free-standing GeO<sub>2</sub> in the rutile structure (P42/mnm, (110) slab, thickness = 6 cation layers) (2×1 cell, bare, 1 Hf_Ge per 36 Å² cell, dopants in the outermost cation layer) was studied in LDA on r2SCAN+rVV10 geometries (remark: the same calculation in r2SCAN+rVV10 missed its lab check), where its segregation energy from the film's middle (negative if favorable) equals -0.243 eV per Hf.